Computed values

Compound & System & Functional & Remark & Result \\
\hline
hydrogen-terminated germanium (110) with one Ge-H bond per top-layer atom & etch step (*Ge)(*GeH)2GeH → the surface without it + GeH2(g) (GeH2 leaving, with its neighbour's H), supercell cross-section 1.36 nm² & r²SCAN+rVV10 & for the first to leave a perfect terrace & zero-point energy correction to ΔE$_{rxn}$, products separated -0.19 eV \\
Si(111) with one H bonded to every outermost Si atom & etch step (*Si)SiF3 + F(g) → *Si• + SiF4(g) (F• breaking the last Si-Si back bond), 1.15 nm^2 surface supercell & r²SCAN+rVV10 & - & zero-point energy correction to the reaction energy, from separated reactants to separated products 0.06 eV \\